r²SCAN with semicore states gives an O atom (bonded to 1 In, 1 Ga and 1 Zn at 1.86 to 2.09 Å) in amorphous phase of InGaZnO$_4$ (270 K/ps quench) (melt-quench model no. 2, without defects) (remark: such values missed their lab check; a learned potential made the glass) a quadrupole coupling C_Q of ¹⁷O of 5.11 MHz. r²SCAN ΔSCF on r²SCAN+rVV10 geometries gives an F atom (in F2Hf; bonded to Hf; one of 2 alike) of reacted HfF4 (split into F2Hf (on O) and 2 × F (on Si)) on surface of dried amorphous SiO$_2$, with exposed Si atoms under strain and 1.4 free OH per square nanometre (at a coverage of 0.69/nm²) (remark: not checked against measurements; one small patch, and a learned potential made the glass; the surface is metastable, as it has a lower form; other products may be lower) a core-level F 1s binding-energy shift (relative to F bonded to Hf in gaseous HfF4) of -1.68 eV, an initial-state part of the F 1s shift (relative to F bonded to Hf in gaseous HfF4) of -0.78 eV and a final-state (screening) part of the F 1s shift (relative to F bonded to Hf in gaseous HfF4) of -0.90 eV.